Simulation summary

Q: What does TM give for CoNi5 [P-62m]?
A: The calculated band gap is 0.00 eV.

Q: What does rev-vdW-DF2 give for MgSn$_2$Zn$_3$O$_6$ [P4mm]?
A: The calculated band gap is 0.00 eV.